First-principles data

1. ScInAl$_2$N$_4$ (C2/m), +2% biaxial (001) strain at constant perpendicular cell length: r²SCAN E$_{strain}$ 12.94 meV per atom, average of the two in-plane principal stresses (tension taken as positive) 10.12 GPa
2. CaAuMgSi$_2$ (I-4m2): GGA-PBEsol ΔH$_f$ -0.52 eV atom⁻¹
3. Ba$_2$Te$_2$SeS (P1), -2.4% biaxial strain parallel to (001): HSE softest optical mode frequency at q = 0 (negative if unstable) 32.45 cm-1
4. Rh$_2$In$_2$Sn (P-3m1): MS-PBEl ΔH$_f$ -0.45 eV atom⁻¹